Calculated properties

compound & symmetry & case & method & remark & isotropic HFCC for ¹³C [MHz] & b(¹³C) (where A∥ = a + 2b) [MHz] & spin density integrated over the atom's Voronoi cell [electrons] \\
\hline
cubic diamond (C) & - & divacancy (VC–VC), charge -1, spin 1/2, about Cs symmetry, nucleus: C with 4 C at 1.53 to 1.55 Å, 3.88 Å from the atom with the most spin, mean of 2 alike & PBEsol on HSE06 geometries & may be spin-contaminated & -15.5 & -2.26 & -0.019 \\
3C-SiC & F$\bar{4}$3m & silicon-site manganese (MnSi), 3C polytype, charge +1, spin 1, about Td symmetry, nucleus: C with 4 Si at 1.88 to 1.89 Å, 3.62 Å from the atom with the most spin, mean of 12 alike & DD-PBE0 on HSE06 geometries & may be spin-contaminated & 0.42 & 0.54 & 0.000 \\